Calculated properties

crystal; symmetry; case; functional; remark; result
silicon (100)-(2×1) surface with one OH group and one hydrogen atom per dimer and the groups lined up on one side of the row; -; band of the bend of SiH bonded to three Si (2 modes per cell) at the reacting site after the step O-H* + O-HfCl3* → (O)2HfCl2* + HCl (earlier: HfCl4 binds at O-H and loses Cl as HCl), lateral cell size 1.2 nm²; rev-vdW-DF2; "not checked against measurements; the product may have lower forms"; infrared intensity (per cell, field normal to the surface) 0.7 km/mol
the gas-phase ligand exchange SiF4 + SiH2Cl2 → SiHF3 + SiHCl2F; -; -; r²SCAN-D4//ωB97X-D3(BJ); not checked against measurements; activation enthalpy at 298 K (from separated reactants, singlet path) 159.8 kJ/mol
gas-phase insertion Mo((CH3)3CN)2Cl2 + SiCl2 → Mo((CH3)3CN)2(SiCl3)Cl; -; -; ωB97M-V//ωB97X-D3(BJ); this method missed its lab check on transition metals' reaction enthalpies; "reaction enthalpy at 298 K -155.8 kJ/mol; Gibbs energy of reaction at 100 °C and 1 bar -86.6 kJ/mol; Gibbs energy of reaction at 200 °C and 1 bar -67.1 kJ/mol; Gibbs energy of reaction at 300 °C and 1 bar -47.7 kJ/mol; Gibbs energy of reaction at 400 °C and 1 bar -28.3 kJ/mol"
ZrC; Fm-3m; Zn migration by the vacancy mechanism, on Zr's site, paired with a vacancy of Zr; optB86b-vdW on r²SCAN geometries; "not checked against measurements; a lower path may be missing; activation energies built on it missed their lab check"; "migration barrier (in all three dimensions) 4.54 eV; top of the highest hop in which the guest moves (above the lowest guest-vacancy pair) 3.13 eV"
W at the Σ9 (114)[1-10] symmetric tilt grain boundary in fcc Ir; -; one solute atom per 1.25 nm²; r²SCAN; "not checked against measurements; the parted cell's thin grains changed as it relaxed"; free-surface segregation energy from a substitutional site in bulk Ir (negative if bound) (solute at its most stable site on either fracture surface) -0.42 eV
GaN; -; Co-on-Ga substitution, charge +1, spin 5/2, about C3v symmetry, nucleus: N with 1 Co at 1.91 Å and 3 Ga at 1.98 to 1.99 Å, 1.91 Å from the atom with the most spin, mean of 3 alike; HSE06; -; "isotropic ¹⁴N hyperfine coupling a 7.06 MHz; axial ¹⁴N hyperfine coupling b (A∥ = a + 2b) 2.01 MHz; quadrupole coupling eQVzz/h of ¹⁴N 0.36 MHz; field-gradient asymmetry η 0.08; net spin on the atom (in its Voronoi cell) 0.361 electrons; net s spin on the atom (in its PAW sphere) 0.016 electrons"
SiH₂Cl₂ on Mo₃Si(110) with Si termination and an Cl precoverage of 8.9 per nm²; -; simulation cell of 1.35 nm² in the surface plane; optB88-vdW//rev-vdW-DF2; "the same calculation in rev-vdW-DF2 missed its lab check on clean surfaces; it may split as it lands"; adsorption energy (negative if bound) -0.35 eV
a single Mn adatom on Ru(0001) under 1.5% of biaxial tension; -; -; r²SCAN+rVV10; -; "distance to the nearest Ru atom (at its lowest site) 2.54 Å; height above the clean surface's outermost atom (at its lowest site) 1.93 Å; Bader charge (at its lowest site) 0.58 e; magnitude of its Hirshfeld spin moment (at its lowest site) 4.41 μB; energy in the hcp hollow less that in the fcc hollow -0.156 eV"
InGaZnO₄; -; O recoil, layered, Ga/Zn-ordered structure, axes b < a < c, bonded to 2 Ga and 2 Zn, 182-atom cell at 0 K, kicked about 3° off the line of one of its bonds, towards that neighbour, 3° from pointing at a bonded neighbour, 82° from the c axis, on a line that passes 0.1 Å from the Ga atom 1.9 Å ahead; r²SCAN molecular dynamics; "this method missed its lab check in oxides; may be off, as a trajectory didn't conserve energy well; from the kinematics of one head-on collision with a free atom"; "minimum Xe ion energy to give the threshold recoil (for any lasting damage) 88.3 eV; minimum electron energy to give the threshold recoil (for any lasting damage) 207 keV"
Al(N(CH3)3) adsorbed on Al-terminated D023-ZrAl3(110); -; -; optB88-vdW//rev-vdW-DF2; the same calculation in rev-vdW-DF2 missed its lab check; formation energy (against Al(s), CH4(g), NH3(g) and H2(g)) 1.76 eV
the gas-phase reaction BMe2(SiH3) → BMe(SiH3) + Me; -; -; a collision-limit estimate on r²SCAN-D4//PBE0-D3(BJ); not checked against measurements; "log10 of an upper bound on the high-pressure rate constant in s⁻¹ (200 °C) -24.0; log10 of an upper bound on the high-pressure rate constant in s⁻¹ (300 °C) -16.5; log10 of an upper bound on the high-pressure rate constant in s⁻¹ (400 °C) -11.3"
vitreous Ga₂O₃; -; one Kr atom, at rest in the lowest-energy site of one cell, centered 2.22 Å from the nearest atom of the pristine glass, shortest contact Kr–O 2.75 Å; r²SCAN+rVV10; a learned potential made the glass; "Bader charge of Kr 0.01 e; largest displacement of an atom of the glass 0.53 Å; strain energy of the glass 0.59 eV"
SiHCl₃* scission to SiHCl₂* + Cl* on Si-terminated RhSi (011) (MnP structure type, axis convention b < a < c) precovered by 20.2 Rh nm⁻²; -; simulation cell of 1.58 nm² in the surface plane; harmonic transition-state theory on optB88-vdW//rev-vdW-DF2; "the same calculation in rev-vdW-DF2 missed its lab check on clean surfaces' barriers; the saddle is mainly another motion than the bond's breaking"; "log10 of the backward rate constant in s⁻¹ (300 °C, per site at unit coverages) -10.8; log10 of the reaction probability per collision from the gas (300 °C) 0.0"
gas-phase insertion reaction of GeH₂ with ZrCl₄ giving Zr(GeH₂Cl)Cl₃; -; -; ωB97X-D3(BJ); the bond is only partly broken in the product; "Hirshfeld charge on the Zr in the product 0.50 e; Hirshfeld charge on the Ge in the product 0.20 e"
gaseous Te(NMe2)2; -; name: bis(dimethylamido)tellurium; binary-encounter-Bethe (BEB) theory on G0W0 levels//ωB97X-D3(BJ); not checked against measurements; "total electron-impact ionization cross section at 50 eV 22.2 Å²; total electron-impact ionization cross section at 70 eV 23.0 Å²; total electron-impact ionization cross section at 100 eV 21.9 Å²; total electron-impact ionization cross section at 200 eV 17.0 Å²; total electron-impact ionization cross section at 500 eV 9.76 Å²; total electron-impact ionization cross section at 1000 eV 5.87 Å²"
hydroxylated monoclinic ZrO₂(001) (bridging OH density 7.5 nm⁻²); -; band of the O-H stretch of OH bonded to two Zr (one mode per cell) at the reacting site after the step O-H* + HfCl4 → O-HfCl3* + HCl, lateral cell size 1.1 nm²; PBEsol; the product may have lower forms; mean length of the stretching bonds 0.971 Å
α-cristobalite SiO₂(101) terminated by 4.9 non-geminal single silanol groups per nm²; -; "reaction O-Mn(C5H5)* + H2O + H2O → O-Mn(OH)* + CpH + H2O (co-reactant's ligand exchange; following O-H* + MnCp2 → O-Mn(C5H5)* + CpH; the grafted Mn is bonded to one O and one OH of the surface), 1.63 nm² slab cell"; rev-vdW-DF2//r²SCAN+rVV10; "not checked against measurements; a second program differs on some of this step's energies; the reference surface isn't in its lowest form; the reference surface relaxed to a lower form"; "reaction energy (from the separated reactants to the separated products) 0.07 eV; reaction energy (from the separated reactants to the adsorbed products, before desorption) -1.03 eV; desorption energy of both gaseous products 1.10 eV"
AlN; -; Ga-on-Al substitution paired with a N self-interstitial, global-minimum configuration found for each charge state; r²SCAN; not checked against measurements; "relaxation volume (charge +1, Fermi level at the valence band top) 13.6 Å³; relaxation volume (charge +1, Fermi level at the conduction band bottom) 20.3 Å³; slope of the formation energy with tensile biaxial strain in the (001) plane (charge +1, Fermi level at the valence band top) -164 meV/%; slope of the formation energy with tensile strain under uniaxial stress along [100] (charge +1, Fermi level at the valence band top, minimum over orientations) -79 meV/%; slope of the formation energy with tensile strain under uniaxial stress along [100] (charge +1, Fermi level at the valence band top, maximum over orientations) -18 meV/%"
zircon-type ZrSiO₄; -; O monovacancy, spin state with total moment 1 μB for defect charge -1 and 0 μB for defect charge -2, metastable form of the defect at charge -1; HISS; "the spin is unsure; a lower electronic state was found; such values missed their lab check"; emission width at 0 K (hole capture at charge -2) 0.53 eV
adsorbed H₂O → adsorbed OH + adsorbed H on Rh(111) bearing 2.5 Me-amd ligands per nm²; -; 1.57 nm² cell, Me-amd: N,N'-dimethylacetamidinate; harmonic transition-state theory on rev-vdW-DF2; "this method missed its lab check on clean surfaces' barriers; any barrier to entering the layer is left out"; log10 of the reaction probability per collision from the gas (300 °C, if the layer doesn't block it) -4.4
H-transfer step from adsorbed Pt(CH₂CHCH₂)₂ to the Pt(111) surface, Pt(CH₂CHCH₂)₂* → Pt(CH₂CHCH₂)(CH₂CHCH)* + H*; -; -; harmonic transition-state theory on r²SCAN+rVV10//rev-vdW-DF2; the same calculation in rev-vdW-DF2 missed its lab check on barriers; "log10 of the forward rate constant in s⁻¹ (200 °C) 6.2; log10 of the forward rate constant in s⁻¹ (300 °C) 7.5; log10 of the forward rate constant in s⁻¹ (400 °C) 8.4; log10 of the backward rate constant in s⁻¹ (300 °C, per site at unit coverages) 4.3; log10 of the reaction probability per collision from the gas (300 °C) 0.0"
*SiH₄ + *Br → *SiH₃ + *HBr over Si-terminated HfSi(210) (cell axes b < c < a); -; -; rev-vdW-DF2; not checked against measurements; reaction energy (each species adsorbed separately) 1.43 eV
the reaction MoO2Cl2* → MoOCl2* + O* on Mo(321) precovered with 16.2 B per nm²; -; 1.11 nm² cell; r²SCAN+rVV10//rev-vdW-DF2; "the same calculation in rev-vdW-DF2 missed its lab check on clean surfaces' barriers; it may split as it lands; the search may have missed a lower arrangement of the layer"; activation barrier from the adsorbed reactant 1.22 eV
gaseous W(CO)4; -; name: tetracarbonyltungsten; B2GP-PLYP-D3(BJ)//ωB97X-D3(BJ); this method's mean absolute error is over its lab check's limit; adiabatic electron affinity 1.98 eV